Computed values

crystal	symmetry	functional	result
Zr2Ni6Al	P-3m1	DFT-r2SCAN	bulk resistivity times mean free path along the axis where the product is largest 17.0 ×10⁻¹⁶ Ω m²
TiMn5Rh6	Cmmm	DFT-r2SCAN	bulk resistivity times mean free path along the axis where the product is largest 14.8 ×10⁻¹⁶ Ω m²; current spin polarisation P -9 %